## diamond cubic Si (Fd-3m), interstitial Nb, charge -1
r2SCAN results
remark: such values missed their lab check; one k-point can split like atoms by about 0.3 eV; the frozen core may make Si's shifts 10 to 20% too large
Si 2p binding energy shift relative to defect-free bulk in the initial-state approximation (single atom 2.4 Å from the defect centre): 0.06 eV
initial-state chemical shift of the Si 2p binding energy with respect to the defect-free host, averaged over 3 atoms located 2.5 Å from the center of the defect: 0.06 eV
initial-state chemical shift of the Si 2p binding energy with respect to the defect-free host, averaged over 6 atoms located 2.8 Å from the center of the defect: -0.25 eV
initial-state chemical shift of the Si 2p binding energy with respect to the defect-free host, averaged over 5 atoms located 4.5 Å from the center of the defect: -0.24 eV
initial-state chemical shift of the Si 2p binding energy with respect to the defect-free host, averaged over 2 atoms located 4.7 Å from the center of the defect: -0.24 eV

## amorphous SiO2 with 4.1 OH per nm², reaction Mo(CO)6 → Mo(CO)5* + CO at a full inhibitor layer of butanoic acid (bound by nPrCOOH + OH* → C4H7O2* + H2O; 3.4 per nm²), 1.45 nm² cell, gas at 10 Pa
transition-state theory on optB88-vdW//r2SCAN+rVV10 results
remark: not checked against measurements; one patch of a glass that a learned potential made; the slab has a lower form; with estimated vibrations
log10 of the net rate per site in s⁻¹ at 150 °C, ignoring competing reactions: -10.2
log10 of the net rate per site in s⁻¹ at 250 °C, ignoring competing reactions: -8.4
log10 of the net rate per site in s⁻¹ at 350 °C, ignoring competing reactions: -7.1

## carbon segregated at the Mo(110)∥Si-terminated 3C-SiC(111) coincidence interface, site of lowest segregation energy, one solute atom per 0.84 nm², near-coincidence match of 6:5 surface cells, in-plane rotation 19.5°, misfit accommodated by straining SiC 2.3% and 0.2%
r2SCAN results
remark: an idealized interface, with no sites tried inside the SiC
r_min(C–Mo) measured from the solute: 2.03 Å
Q_Bader(C solute): -1.48 e
carbon solute atomic volume from Voronoi analysis: 9.7 Å³

## aqueous oxidation of the Si-Si bond of SiHF-Si on an edge of a ten-atom cage cut from silicon and capped with H, as on a (100) face (a cluster model of silicon) by peracetic acid, multistep oxidation in 1 M etchant with 3 extra explicit solvent waters
ωB97M-V/SMD//B3LYP-D4 results
remark: this method missed its lab check; a structure keeps a stray imaginary mode
ΔG‡ component at 25 °C from the electronic energy in vacuum: 50.4 kJ mol⁻¹
continuum solvation term of the activation Gibbs energy ΔG‡ at 25 °C: -41.7 kJ mol⁻¹
zero-point energy contribution to the Gibbs free energy of activation at 25 °C: 1.0 kJ mol⁻¹
thermal enthalpy term in the activation free energy at 25 °C: 1.0 kJ mol⁻¹
−TΔ‡S (25 °C): 55.7 kJ mol⁻¹

## amorphous oxide of In and Zn in the atomic ratio 5:1, O atom (bonded to 4 In at 2.09 to 2.21 Å), defect-free, melt-quenched sample 2
r2SCAN with semicore states results
remark: such values missed their lab check; a learned potential made the glass
electric quadrupole coupling constant C_Q of the O-17 nucleus: 2.29 MHz

## amorphous In-Ga-Zn-O (In:Ga:Zn = 1:3:6), O atom (of a hydroxyl; neighbours Ga at 2.01 Å (which has 4 O), Zn at 2.07 Å (4 O), In at 2.27 Å (5 O); H at 1.013 Å; 1.01 Å from the defect) at interstitial H (charge +1; as a hydroxyl; nearest metals Ga at 2.4 Å, In at 2.6 Å, In at 2.6 Å, Zn at 2.7 Å and Zn at 2.9 Å), spectrum broadened by 1 eV, photon energies calibrated using the experimental ZnO peak
r2SCAN with a full core hole results
remark: such values missed their lab check; a learned potential made the glass
rising-edge energy at 0.25 Mb in the O K-edge absorption spectrum: 533.48 eV
O K-edge absorption centroid position in the 528–548 eV window: 539.67 eV
position of the 1st of 2 absorption peaks at the O K edge: 535.3 eV
energy of the 2nd of 2 peaks in the O K-edge XANES: 539.0 eV

## MoO2I2 adsorbed on Si-terminated Mo5Si3(110)
rev-vdW-DF2 results
shortest interfacial Mo–Si bond, adsorbate Mo to surface Si: 2.45 Å
shortest bond from adsorbate Mo to surface Mo: 2.94 Å
shortest interfacial I–Mo bond, adsorbate I to surface Mo: 2.84 Å
shortest interfacial O–Si bond, adsorbate O to surface Si: 1.65 Å
shortest interfacial O–Mo bond, adsorbate O to surface Mo: 2.00 Å
maximum Mo-I bond length within the adsorbate: 3.04 Å

## bare Ir(111), surface Ir atom (bonded to H and 9 Ir, and to Si of the adsorbate; 0.2 Å above the adsorbate-free surface's top heavy atom; one of 3 alike) beside reacted SiH4 (split into SiH (on Ir) and 3 × H (on Ir)), coverage 0.98 per nm²
r2SCAN+rVV10 results
remark: other products may be lower
internuclear distance of the iridium-hydrogen bond: 1.60 Å
shortest Ir-Ir bond distance: 2.66 Å
max. Ir-Ir bond distance: 2.87 Å
interatomic distance of the Ir-Si bond (substrate to adsorbate): 2.32 Å

## extra sodium atom in CH2-bridged organosilicate glass (SiCOH) with a CH2 bridge fraction of 0.25, E_F halfway between the valence and conduction band edges
HSE06 on r2SCAN geometries results
remark: not checked against measurements; the glass is a bond-switching model
most stable charge state: 1 e

## the reaction Mo(NH)(CO)4* → Mo(CO)4* + NH* on Mo/N-terminated β-Mo2N(001)
harmonic transition-state theory on optB88-vdW//rev-vdW-DF2 results
remark: the same calculation in rev-vdW-DF2 missed its lab check on barriers; a bond is so stretched that an adsorbate may be little more than its pieces; a ligand is bound by another atom than usual
lg(k_rev/s⁻¹) at 300 °C, site-normalised, unit coverages: 7.2

## cleavage of the W–O bond by HCl in water for the WO2(OH)-OWO2OH cluster model of WO3, 3 more waters included explicitly, 1 mol dm⁻³ etchant with its components already associated, metal first takes up the new ligand
ωB97M-V/SMD//B3LYP-D4 results
remark: this method missed its lab check; the change with temperature is unreliable; rough, as its top isn't a saddle; the metal has fewer neighbors than in many solids, so may react far more easily than its film; the metal may hold too few waters; ωB97M-V's barriers on metals are below measured ones; forms with a further bridge, which can be much lower, were left out
Gibbs energy of activation at 80 °C taken as the largest increase from the reactants or any preceding minimum: 56.8 kJ mol⁻¹
log10 of the reaction rate per bond in 1/s from the Eyring equation at 80 °C with the preassociated etchant complex at 1 M: 4.5

## addition reaction MoOCl4 + HCl → Mo(OH)Cl5 in the gas phase
PBE0-D3(BJ)//ωB97X-D3(BJ) results
remark: not checked against measurements
singlet TS enthalpy relative to isolated reactants (T = 298 K): 95.2 kJ mol⁻¹

## gaseous Ir(NH2)3, name: triamidoiridium
binary-encounter-Bethe (BEB) theory on Hartree-Fock orbitals with an ωB97M-V threshold results
remark: not checked against measurements; Hartree-Fock's electronic state may differ from DFT's
⟨σ_ion v⟩ for Maxwellian electrons at kT_e = 2 eV: 7.5e-16 m³/s
⟨σ_ion v⟩ for Maxwellian electrons at kT_e = 3 eV: 4.6e-15 m³/s
⟨σ_ion v⟩ for Maxwellian electrons at kT_e = 5 eV: 2.4e-14 m³/s
⟨σ_ion v⟩ for Maxwellian electrons at kT_e = 10 eV: 1.1e-13 m³/s

## Ta(HI)NI2_ad on N-term. ε-TaN(10-11)
r2SCAN+rVV10//rev-vdW-DF2 results
remark: the same calculation in rev-vdW-DF2 missed its lab check; some starts fell apart, so it may be short-lived
ΔE_f [Ta(s), HI(g), NH3(g), H2(g) reference]: -6.48 eV

## substitutional Ta on the Si site 3.1 Å below the Ni-terminated δ-Ni2Si(100) surface, unit cell with b < a < c
BEEF-vdW on rescaled rev-vdW-DF2 geometries results
remark: the same calculation in rev-vdW-DF2 missed its lab check on pure metals; the clean slab may be magnetic
Ta-for-Si substitution energy vs. solid tantalum and silicon: 1.61 eV

## gas-phase oxidative addition MoCp2 + Si2H6 → Mo(SiH3)2Cp2
transition-state theory with Eckart tunneling on PBE0-D3(BJ)//ωB97X-D3(BJ) results
remark: the same calculation in ωB97M-V missed its lab check on rates; needs a change of spin, so may be far slower; may be far slower at low pressure; a path in another spin may be far faster
log₁₀ k_∞ at 100 °C (triplet PES, k_∞ in cm³ molec⁻¹ s⁻¹): -19.7
log₁₀ k_∞ at 200 °C (triplet PES, k_∞ in cm³ molec⁻¹ s⁻¹): -18.6
log₁₀ k_∞ at 300 °C (triplet PES, k_∞ in cm³ molec⁻¹ s⁻¹): -17.9
log₁₀ k_∞ at 400 °C (triplet PES, k_∞ in cm³ molec⁻¹ s⁻¹): -17.3